coesite (SiO2)
functional: r²SCAN
average distance between Si and its 4 nearest neighbours: 1.615 Å

monoclinic RuPSe (space group P21/c), (010)-oriented surface, 11.8 Å film
functional: r²SCAN
surface energy σ: 1.25 J m-2

Ca3Mg2Au3 (space group P63/mcm), neutral Mg-on-Ca antisite, 32-atom cell
functional: HSE
electronic density of states near the Fermi level (within about 0.4 eV): 0.446 states/eV per atom

monoclinic CoAu5In4 (space group Cm), (010)-oriented surface, 6.6 Å film
functional: HSE
remark: doubtful: it includes the strain energy of another functional's geometry
surface energy σ: 0.42 J m-2